DFT results

With r2SCAN+rVV10, we obtain for antipolar orthorhombic (Pbca) HfO2 with Mg on 6.25% of the cation sites and Nb on 12.5% of the cation sites (stress-free, one quasi-random Hf26Nb4Mg2O64 cell) a mean net Bader charge of Nb of 2.87 e, a mean net Bader charge of Hf of 2.73 e, a mean net Bader charge of Mg of 1.78 e and a mean net Bader charge of O of -1.34 e.